First-principles data

Task: estimate the r2SCAN meta-GGA result for Na3LiMg4Al2(PO4)6 in Cc.
Answer: V/N 10 Å3/atom